Calculated properties

TiTc in Pm3̄m was studied in r2SCAN, where its density equals 8.20 g/cm³, its energy above competing phases equals -48 meV/atom, its cohesive energy equals 6.00 eV/atom and its states at Fermi level equals 0.79 per eV per atom.
Within r2SCAN, Y₄Mg₃O₉ in R32 is found to have a density of 4.30 g/cm³, an energy above competing phases of 255 meV/atom and a cohesive energy of 6.23 eV/atom.
Within r2SCAN, Hf₅Ge₃ in P6₃/mcm is found to have a density of 12.15 g/cm³, an energy above competing phases of 8 meV/atom, a cohesive energy of 6.17 eV/atom and a states at Fermi level of 0.37 per eV per atom.
Within r2SCAN, Y3Zr2N4 in P-3m1 is found to have a density of 6.13 g/cm³, an energy above competing phases of 45 meV/atom, a cohesive energy of 6.49 eV/atom and a states at Fermi level of 0.22 per eV per atom.
Within r2SCAN, CuGeAs₂ in I4̄2d is found to have a density of 5.59 g/cm³, an energy above competing phases of 33 meV/atom, a cohesive energy of 3.40 eV/atom and a states at Fermi level of 0.52 per eV per atom.
Within r2SCAN, La₈GeP₅ in I4̄ is found to have a density of 5.93 g/cm³, an energy above competing phases of 42 meV/atom, a cohesive energy of 5.17 eV/atom and a states at Fermi level of 0.97 per eV per atom.
CrGe₂ in I4/mmm was studied in r2SCAN, where its density equals 7.11 g/cm³, its energy above competing phases equals 212 meV/atom, its cohesive energy equals 3.54 eV/atom and its states at Fermi level equals 0.47 per eV per atom.
Within r2SCAN, KAuGa in Pnma is found to have a density of 7.08 g/cm³, an energy above competing phases of 83 meV/atom, a cohesive energy of 2.63 eV/atom and a states at Fermi level of 0.57 per eV per atom.
YCuAl in P-62m was studied in r2SCAN, where its density equals 5.22 g/cm³, its energy above competing phases equals -49 meV/atom, its cohesive energy equals 4.36 eV/atom and its states at Fermi level equals 0.60 per eV per atom.
YMoN₃ in C2/c was studied in r2SCAN, where its density equals 5.06 g/cm³, its energy above competing phases equals -63 meV/atom and its cohesive energy equals 5.94 eV/atom.
Within r2SCAN, CdGa2SnAs4 in I-42m is found to have a density of 5.47 g/cm³, an energy above competing phases of 25 meV/atom and a cohesive energy of 2.99 eV/atom.
M-LiTa₃O₈ was studied in r2SCAN, where its density equals 8.18 g/cm³, its energy above competing phases equals -10 meV/atom and its cohesive energy equals 7.02 eV/atom.